DFT results

* ZrSn2 (Fddd): r²SCAN vibrational free energy (50 K) 24 meV/atom, vibrational free energy (100 K) 19 meV/atom, vibrational free energy (200 K) -5 meV/atom, vibrational free energy (298 K) -39 meV/atom, vibrational free energy (600 K) -190 meV/atom, vibrational free energy (1000 K) -449 meV/atom
* ordered AlAs0.5P0.5 (P-4m2, No. 115), negative charge carriers (e⁻): HSE06 + spin-orbit coupling Seebeck coefficient at 900 K (doping 1e+18 per cm³) -516 μV/K, Seebeck coefficient at 900 K (doping 1e+19 per cm³) -322 μV/K, Seebeck coefficient at 900 K (doping 1e+20 per cm³) -163 μV/K
* olivine LiScGeO4, hole carriers: HSE06 + spin-orbit coupling Seebeck coefficient at 900 K (doping 1e+18 per cm³) 812 μV/K, Seebeck coefficient at 900 K (doping 1e+19 per cm³) 614 μV/K, Seebeck coefficient at 900 K (doping 1e+20 per cm³) 416 μV/K, Seebeck coefficient at 900 K (doping 1e+21 per cm³) 220 μV/K
* cubic CsFeO2: r²SCAN+U net moment 0.00 μB/atom
* cobalt scandium chloride CoSc7Cl12 (R-3, No. 148), hole carriers: r²SCAN + spin-orbit coupling (remark: The undoped crystal's own electrons and holes change the coefficient by 10 μV/K or more up to 10¹⁹ per cm³ at 300 K, up to 10²¹ at 600 K and up to 10²¹ at 900 K, and the second set's often at heavier doping and lower temperature too. Those values hang on the gap, and on giving electrons and holes the same relaxation time. r2SCAN usually makes a gap too narrow. HSE06 gives these bands a gap of 0.65 eV) Seebeck coefficient at 600 K (doping 1e+18 per cm³) 212 μV/K, Seebeck coefficient at 600 K (doping 1e+19 per cm³) 213 μV/K, Seebeck coefficient at 600 K (doping 1e+20 per cm³) 223 μV/K, Seebeck coefficient at 600 K (doping 1e+21 per cm³) 178 μV/K
* hexagonal tungstia (P6/mmm, No. 191): r²SCAN + spin-orbit coupling (remark: The undoped crystal's own electrons and holes change the coefficient by 10 μV/K or more up to 10¹⁸ per cm³ at 600 K and up to 10¹⁹ at 900 K, and the second set's often at heavier doping and lower temperature too. Those values, of which some even have their sign reversed, hang on the gap, and on giving electrons and holes the same relaxation time. r2SCAN usually makes a gap too narrow. HSE06 gives these bands a gap of 1.68 eV) undoped conductivity over relaxation time (600 K) 0.0030 ×10¹⁸ per Ω m s, undoped conductivity over relaxation time (900 K) 0.11 ×10¹⁸ per Ω m s
* NaSi3BO8 (P-1), at 600 K: r²SCAN median free path (heat carriers) 6.8 nm, median speed (heat carriers) 3.2 km/s, median lifetime (heat carriers) 2.0 ps
* potassium hexafluoroarsenate(V) (R-3, No. 148), negative charge carriers (e⁻): HSE06 + spin-orbit coupling highest power factor over relaxation time (300 K) 3.7 ×10¹⁰ W/(m K² s), highest power factor over relaxation time (600 K) 9.9 ×10¹⁰ W/(m K² s), highest power factor over relaxation time (900 K) 17 ×10¹⁰ W/(m K² s)